DFT results

Compound, System, Theory, Remark, Result
a-SiO2 (4.1 OH/nm²), "reaction [C6H6O3P]* + Ru(tmm)(CO)3 → [C6H6O3P]Ru(tmm)(CO)2* + CO (Ru(tmm)(CO)3 = tricarbonyl(trimethylenemethane)ruthenium) at a full inhibitor layer of phenylphosphonic acid (bound by PhPO3H2 + OH* → PC6H6O3* + H2O; 3.4 per nm²), A = 1.45 nm², P = 10 Pa", transition-state theory on rev-vdW-DF2//r2SCAN+rVV10, not checked against measurements; an unconfirmed saddle; one patch of a glass that a learned potential made; the slab has a lower form; with estimated vibrations, "base-10 logarithm of the per-site net rate in s⁻¹ at 150 °C, assuming no competing reactions -18.8; base-10 logarithm of the per-site net rate in s⁻¹ at 250 °C, assuming no competing reactions -15.5; base-10 logarithm of the per-site net rate in s⁻¹ at 350 °C, assuming no competing reactions -13.3"
clean Mo(110) surface, "reaction C4H11OSi* → CH3* + C3H8OSi* at a full inhibitor layer of methoxytrimethylsilane (bound by SiMe3(OMe) → SiC4H11O* + ½ H2; 2.6 per nm²), slab cell with a surface area of 1.54 nm²", RPBE//r2SCAN+rVV10, r2SCAN+rVV10 missed its lab check on layers' densities and losses; a higher saddle may lie on the way; other bonds change too, ΔE‡ 1.27 eV
a-Al2O3 (7.2 OH/nm²), "reaction [C6H6N]* + GaCl3 → Cl* + [C6H6N]GaCl2 at a full inhibitor layer of aniline (bound by aniline + OH* → C6H6N* + H2O; 4.5 per nm²), slab cell with a surface area of 1.11 nm²", HSE06-D3(BJ)//r2SCAN+rVV10, not checked against measurements; one patch of a glass that a learned potential made; the slab has a lower form, reaction energy between isolated reactants and isolated products 0.27 eV
"hydroxylated monoclinic ZrO2(-111), with 4.5 bridging OH per nm², carrying the product of O-H* + RuCpEt(CO)2 → O-RuEt(CO)2* + CpH", "reaction RuEt(CO)2* + H2 → RuH(CO)2* + C2H6, A = 1.33 nm², P = 10 Pa", transition-state theory on rev-vdW-DF2//r2SCAN+rVV10, not checked against measurements; a higher saddle may lie on the way; the reference surface relaxed to a lower form, Arrhenius activation energy of the reaction from the adsorbed state at 250 °C 0.69 eV; log10 of the rate constant from the adsorbed state in s⁻¹ at 250 °C 3.0; log10(k_−1/s⁻¹) for the reverse step at 250 °C -0.4; log10 of the fraction of impinging molecules that react at 250 °C -9.7